First-principles data

Q: What does r²SCAN ΔSCF on HSE06 geometries give for a Si atom (bonded to 3 O at 1.63 to 1.64 Å and 1 Si at 2.32 Å; bonded to the added O; 0.3 Å into the Si from the interface) at a regular Si-Si bond with added O (charge 0; 1.5 Å into the Si from the interface) in a stack of SiO₂ film on the Si(001) substrate in model 3 (remark: atoms' shifts narrowly missed their lab check; one small model of the interface; the frozen core made Si's shifts 12% too large in test molecules)?
A: The core-level Si 2p binding-energy shift (relative to the same atom without the defect) is 1.01 eV.